Calculated properties

(10-10) LaCl3 surface, top La atom (originally bonded to 8 Cl) carrying 2 dmae (the surface has 2 Cl fewer; dmae = 2-dimethylaminoethoxide), 1.96 nm² slab cell / r2SCAN+rVV10 / q_Bader(La): 2.17 e / sum of the Bader charges of the ligands: -1.30 e / La atom outward displacement: -0.13 Å / shortest surface bond of the La atom: 2.87 Å / remaining back-bond count of the La atom to the surface: 6